Within ωB97M-V//ωB97X-D3(BJ), gaseous TaF5(PMe3) (name: pentafluoro(trimethylphosphine)tantalum) is found to have a Ta 5d share of the extra electron's orbital in the relaxed anion of 66 %, a F 2p share of the extra electron's orbital in the relaxed anion of 17 %, a share of the extra electron's orbital in the relaxed anion that lies outside the free atoms' occupied shells of 9 % and a root-mean-square radius of the extra electron's orbital in the relaxed anion of 1.6 Å.

gaseous Ta(OMe)3 (name: trimethoxotantalum) was studied in ωB97M-V//ωB97X-D3(BJ) (remark: the ion is at best metastable), where its Ta 5d share of the extra electron's orbital in the relaxed anion equals 82 %, its Ta 6s share of the extra electron's orbital in the relaxed anion equals 6 %, its share of the extra electron's orbital in the relaxed anion that lies outside the free atoms' occupied shells equals 5 % and its root-mean-square radius of the extra electron's orbital in the relaxed anion equals 1.6 Å.